DFT results

Compound, Case, Method, Remark, "Si 2p3/2 binding energy (referenced to the vacuum level of the adsorbate-free surface, calibrated to one measured line) [eV]", Si 2p3/2 binding energy shift relative to the substrate peak [eV]
silicon (100) surface in the 2×1 reconstruction with one hydrogen atom bonded to each dimer atom, "surface Si atom (bonded to H and 2 Si, and to Ga of the adsorbate; 0.2 Å above the adsorbate-free surface's top heavy atom) beside reacted GaMe3 (split into C2H6Ga (on Si) and CH3 (on Si)), adsorbed at an areal density of 0.85/nm²", HSE06 ΔSCF on r²SCAN+rVV10 geometries, "its lab check passed, but had no case like this; other products may be lower", 103.90, -0.01